DFT results

gas-phase ligand-exchange reaction WOCl4 + Zn(C2H5)2 → WO(C2H5)Cl3 + Zn(C2H5)Cl | ωB97X-D3(BJ) | length of the newly formed W–C bond in the first product 2.14 Å | W–C Mayer bond order in the first product (new bond) 0.97 | W Hirshfeld charge (first product) 0.69 e | length of the new zinc–chlorine bond in the second reaction product 2.11 Å | Mayer bond order of the new Zn-Cl bond in the second product 1.02 | Hirshfeld charge at the Zn center of the second product 0.50 e
gaseous W(CO)(N2)⁺, sextet, cation of: carbonyl(dinitrogen)tungsten | ωB97X-D3(BJ) | W–C separation 2.130 Å | W–N distance (center to ligand) 2.214 Å | θ_C-W-N 180 degrees
gaseous W(CO)2(NO)⁺, singlet, cation of: dicarbonyl(nitrosyl)tungsten | ωB97X-D3(BJ) | W–C distance (center to ligand) 1.979 Å | W–N separation 1.774 Å | C–W–C interatomic angle 88 degrees | θ_C-W-N 88 degrees
gas-phase ligand-exchange reaction WF6 + Al(CH3)3 → W(CH3)F5 + Al(CH3)2F | ωB97X-D3(BJ) | length of the newly formed W–C bond in the first product 2.11 Å | W–C Mayer bond order in the first product (new bond) 1.09 | W Hirshfeld charge (first product) 0.93 e | length of the new aluminum–fluorine bond in the second reaction product 1.67 Å | Mayer bond order of the new Al-F bond in the second product 1.06 | Hirshfeld charge at the Al center of the second product 0.65 e